compound	symmetry	case	functional	longitudinal elastic constant supplied to AMSET [GPa]
CuLa3O6	#10	-	strained cells' stresses (r2SCAN+U)	199
BiCaKCl6	#4	temperature: 900, bands: hse06, carriers: electrons, doping: 19	strained cells' stresses (r2SCAN)	26
GaLaSe2	#6	-	strained cells' stresses (r2SCAN)	113
MgBeSn2As4	I-4	-	strained cells' stresses (r2SCAN+rVV10)	106
MgSbO3	#146	-	strained cells' stresses (r2SCAN)	213
Nowotny–Juza lithium zinc arsenide	-	-	strained cells' stresses (r2SCAN+rVV10)	127
InBiTe	#62	temperature: 300, bands: hse06, carriers: holes, doping: 19	strained cells' stresses (r2SCAN+rVV10)	45
ordered Mg0.8Cd0.2Se	#36	temperature: 900, bands: hse06, carriers: electrons, doping: 19	strained cells' stresses (r2SCAN)	72